DFT results

interstitial O in amorphous In-Zn-O with an In/Zn atomic ratio of 1/2, at a site where it rests at charge 0 as a peroxide ion, with O bonded to Zn at 2.05 Å, Zn at 2.05 Å, Zn at 2.09 Å, and O bonded to Zn at 2.04 Å, In at 2.19 Å | DD-PBE0 (remark: a learned potential made the glass; not checked against measurements, and a related check on crystals missed; one site in one model) | E_c − ε(0/2-): 0.92 eV | ε(0/2-) − E_v: 1.78 eV
Mg adatom on free-standing monolayer h-BN | rev-vdW-DF2 (remark: the conduction band edge is a weakly bound state; such values missed their lab check) | E_c − ε(1+/0): 4.02 eV